trigonal Rb3CaNi2F9 [P-3m1, #164]
functional: r2SCAN+U
distance between the nearest nickel and fluorine atoms: 2.01 angstrom
distance between the nearest calcium and fluorine atoms: 2.22 angstrom
distance between the nearest rubidium and fluorine atoms: 2.92 angstrom